Crystal & Symmetry & System & Method & Remark & Result \\
\hline
cubic PtAl & #198 & freestanding 2.19-nm-thick (100)-oriented thin film, 18 atomic planes, Al/Pt-terminated top and bottom, each cut 0.92 Å above the next Al/Pt plane, 300 K, J ∥ higher-σ in-plane <100> axis & r2SCAN & not checked against measurements & ballistic conductance per unit width 5.52 G₀/nm; Sharvin conductance per unit area 0.195 ×10¹⁵ S/m²; ballistic conductance per unit area normalised by its bulk value 0.963; electrical conductivity normalized to the bulk value for the same constant relaxation time 0.994 \\
hexagonal Pd$_2$Si & #189 & freestanding 0.55-nm-thick (0001)-oriented thin film, 3 atomic planes, Pd/Si termination top and bottom, bulk-truncated distance to the next Pd/Si layer 1.75 Å, 300 K, I ∥ [1$\bar{1}$00] & RPBE on rescaled r2SCAN geometries & not checked against measurements & ballistic conductance per unit width 4.93 G₀/nm; Sharvin conductance per unit area 0.691 ×10¹⁵ S/m²; ballistic conductance per unit area normalised by its bulk value 1.95; electrical conductivity normalized to the bulk value for the same constant relaxation time 1.26 \\
NiAl & Pm-3m & free-standing 1.07 nm thick (111) film, 13 atomic layers, both faces Al-terminated, with 7.1 O atoms/nm² adsorbed in an ordered layer on the top face, 300 K, current along [10-1] & PBEsol on rescaled r2SCAN geometries & not checked against measurements & ballistic conductance per unit width 7.57 G₀/nm; Sharvin conductance per unit area 0.546 ×10¹⁵ S/m²; ballistic conductance per unit area normalised by its bulk value 0.529; electrical conductivity normalized to the bulk value for the same constant relaxation time 0.491; ballistic conductance normalised by that of the bare film for the same transport direction 0.799 \\
cubic Ir & #225 & freestanding 4-nm-thick (111)-oriented thin film, 18 atomic layers thick, [10$\bar{1}$] transport direction, T = 300 K & PBEsol + non-self-consistent spin-orbit coupling on rescaled r2SCAN geometries & not checked against measurements; a lower magnetic state may have been missed & ballistic conductance per unit width at E − E$_F$ = -0.2 eV 85.6 G₀/nm; ballistic conductance per unit width at E − E$_F$ = -0.1 eV 85.8 G₀/nm; ballistic conductance per unit width at E − E$_F$ = +0.1 eV 84.5 G₀/nm; ballistic conductance per unit width at E − E$_F$ = +0.2 eV 86.6 G₀/nm \\
cubic CoAl & #221 & freestanding 1.87-nm-thick (111)-oriented thin film, 23 atomic planes, both outermost planes Al, [10$\bar{1}$] transport at 300 K & PBEsol & not checked against measurements & ballistic conductance per unit width at E − E$_F$ = -0.2 eV 11.9 G₀/nm; ballistic conductance per unit width at E − E$_F$ = -0.1 eV 11.5 G₀/nm; ballistic conductance per unit width at E − E$_F$ = +0.1 eV 11.3 G₀/nm; ballistic conductance per unit width at E − E$_F$ = +0.2 eV 10.8 G₀/nm \\
Mo & Im-3m & free-standing 2.37 nm thick (100) film, 15 atomic layers, 300 K, current along [011] & PBEsol on rescaled r2SCAN geometries & not checked against measurements & ballistic conductance per unit width at E − E$_F$ = -0.2 eV 25.3 G₀/nm; ballistic conductance per unit width at E − E$_F$ = -0.1 eV 24.8 G₀/nm; ballistic conductance per unit width at E − E$_F$ = +0.1 eV 26.1 G₀/nm; ballistic conductance per unit width at E − E$_F$ = +0.2 eV 28.5 G₀/nm \\
cubic W & #229 & freestanding 1.83-nm-thick (111)-oriented thin film, 20 atomic layers thick, [1$\bar{2}$1] transport direction, T = 300 K & RPBE on rescaled r2SCAN geometries & not checked against measurements & ballistic conductance per unit width 9.04 G₀/nm; Sharvin conductance per unit area 0.379 ×10¹⁵ S/m²; ballistic conductance per unit area normalised by its bulk value 0.444; electrical conductivity normalized to the bulk value for the same constant relaxation time 0.231 \\
Cu & Fm-3m & free-standing 1.86 nm thick (111) film, 9 atomic layers, 300 K, current along [1-21] & r2SCAN & not checked against measurements & ballistic conductance per unit width at E − E$_F$ = -0.2 eV 26.0 G₀/nm; ballistic conductance per unit width at E − E$_F$ = -0.1 eV 26.2 G₀/nm; ballistic conductance per unit width at E − E$_F$ = +0.1 eV 26.7 G₀/nm; ballistic conductance per unit width at E − E$_F$ = +0.2 eV 26.9 G₀/nm \\
Ru & P63/mmc & free-standing 1.49 nm thick (0001) film, 7 atomic layers, 300 K, current along [11-20] & r2SCAN & not checked against measurements & ballistic conductance per unit width at E − E$_F$ = -0.2 eV 29.3 G₀/nm; ballistic conductance per unit width at E − E$_F$ = -0.1 eV 31.4 G₀/nm; ballistic conductance per unit width at E − E$_F$ = +0.1 eV 29.2 G₀/nm; ballistic conductance per unit width at E − E$_F$ = +0.2 eV 29.5 G₀/nm \\
tetragonal Al$_3$Ti & #139 & freestanding 0.46-nm-thick (112)-oriented thin film, D022 structure, 2 atomic layers, 300 K, current along [11-1] & PBEsol on rescaled r2SCAN geometries & not checked against measurements; functionals differ widely on its moments & ballistic conductance per unit width 2.43 G₀/nm; Sharvin conductance per unit area 0.412 ×10¹⁵ S/m²; ballistic conductance per unit area normalised by its bulk value 0.801; electrical conductivity normalized to the bulk value for the same constant relaxation time 0.714 \\
hexagonal MoP & #187 & freestanding 1.75-nm-thick (0001)-oriented thin film, 11 atomic layers, Mo-terminated on both sides, ordered O adlayer of 5.5 atoms/nm² on the top surface, T = 300 K, transport along [11$\bar{2}$0] & RPBE on rescaled r2SCAN geometries & not checked against measurements & ballistic conductance per unit width at E − E$_F$ = -0.2 eV 11.7 G₀/nm; ballistic conductance per unit width at E − E$_F$ = -0.1 eV 11.4 G₀/nm; ballistic conductance per unit width at E − E$_F$ = +0.1 eV 11.6 G₀/nm; ballistic conductance per unit width at E − E$_F$ = +0.2 eV 11.2 G₀/nm \\
orthorhombic TiSi$_2$ & #70 & freestanding 0.64-nm-thick (001)-oriented thin film, lattice parameters ordered a < b < c, thickness 3 atomic layers, top face covered with an ordered layer of adsorbed fluorine at 5.1 atoms/nm², [100] transport at 300 K & PBEsol on rescaled r2SCAN geometries & not checked against measurements; functionals differ widely on its moments & ballistic conductance per unit width at E − E$_F$ = -0.2 eV 2.91 G₀/nm; ballistic conductance per unit width at E − E$_F$ = -0.1 eV 3.14 G₀/nm; ballistic conductance per unit width at E − E$_F$ = +0.1 eV 4.11 G₀/nm; ballistic conductance per unit width at E − E$_F$ = +0.2 eV 5.06 G₀/nm \\